[GGA-PBEsol] Rh(111)-supported Ta5 cluster, most stable three-dimensional or standing geometry: shortest Ta-Ta bond length in the cluster = 2.64 angstrom, closest contact with a surface Rh atom = 2.47 angstrom, net Bader charge of the cluster = 2.94 e, net Hirshfeld spin moment of the cluster = 0.0 μ_B, adhesion energy relative to the free cluster frozen in its supported geometry (positive = bound) = 19.49 eV